1. Fe6GaGe [P-6m2], neutral antisite Ge on the Fe sublattice (site 2 of 2), 24-atom cell, chemical potentials of the pure elements: AM05 (remark: doubtful: it includes the strain energy of another functional's geometry) E_f 0.58 eV
2. NiPd [P3m1], (11-20) facet, 5.3 Å thin film: SevenNet-l3i5 (machine-learned potential) E_surf 1.58 J/m2
3. Co3NiO8 [R-3m], ultrathin sheet, 2 layers thick: rVV10 work function 7.87 eV
4. BiN9 [P-1], C substituting for N (site 1 of 9), 1 in 36: rVV10 substitution energy E_sub 2.11 eV
5. Li4Ba2Cd4SiGe3 [Cm]: GGA-PBEsol V/N 21.9 Å3/atom
6. BaSrCo4O6 [C2/m]: HISS maximum site-projected spin moment 0.921 μB
7. CsRhSe2 [P-3m1], (11-20) facet, 11.6 Å thin film: SevenNet-0 (machine-learned potential) E_surf 0.13 J/m2
8. AuCu2Rh [P4/mmm]: r2SCAN-L electronic density of states near the Fermi level (within about 0.2 eV) 1.020 states/eV per atom, average Fermi velocity 2.973 10⁵ m/s
9. CdI2, S dopant on an I site in a sheet, 1-in-24 replacement: DFT-LDA net spin magnetisation per cell 1 μB, maximum site-projected spin moment 0.628 μB
10. Ga2In3N8Sc3 [Pm], Sn dopant on an In site (site 3 of 3), 1-in-6 replacement: r²SCAN lattice parameter a 5.940 Å, b-axis lattice constant 3.452 Å, unit-cell parameter c 11.05 Å, average distance from the impurity site to the 4 nearest atoms 2.097 Å, ΔV_atom/V_atom 0.640 %
11. Ag2O4P [Fddd], (001) facet, 11.8 Å thin film: HSE calculated bandgap 0.00 eV
12. S2Sc2Se [Immm]: MACE-MPA-0 (machine-learned potential) K_0 48 GPa